DFT results

1. tetragonal CuLaSb2 [No. 129]: DFT (r2SCAN) density 7.36 g/cm^3, cohesive energy of the solid 4.05 eV atom⁻¹, electronic density of states at the Fermi level N(E_F) 0.31 per eV per atom